rutile NbO$_2$
functional: PBEsol
energy of formation: -2.6 eV/atom
lab value: formation enthalpy = -797 kJ/mol (rutile type)

SnSi$_2$ (I$\bar{4}$m2, no. 119), under biaxial strain of -2.25% in the (001) plane
functional: LDA
energy relative to the unstrained cell: 10.44 meV/atom
mean in-plane stress, positive in tension: -3.240 GPa

WMoTe4 (P-6m2), +4.5% biaxial strain in the (0001) plane
functional: WC
remark: doubtful: the gap is so narrow that the bands may be inverted
hole mass (harmonic mean over directions): 0.976 m_e

ScGaN$_2$ (Fd$\bar{3}$m, no. 227)
functional: vdW-DF-cx
remark: doubtful: it includes the strain energy of another functional's geometry
energy relative to the P4/mmm order: -46.79 meV/atom